Simulation summary

| Formula | System | Functional | Remark | E − E_V of amorphous ZrO₂ for the vertical -1 → 0 transition [eV] | E(q = 0, geometry of q = -1) − E(q = 0, relaxed geometry) [eV] | Mass-weighted displacement ΔQ between charge states 0 and -1 [amu^½ Å] |
|---|---|---|---|---|---|---|
| substitutional Zr on an Al site near the amorphous ZrO₂/amorphous Al₂O₃ interface | 1.0 Å from interface 1 in a-Al₂O₃, coordinated by 5 O | HSE06 | one site in one model; a metastable level; the glass itself may hold the carrier; not converged with the cell's size; this method missed its lab check; includes rebonding | 3.19 | 1.26 | 5.8 |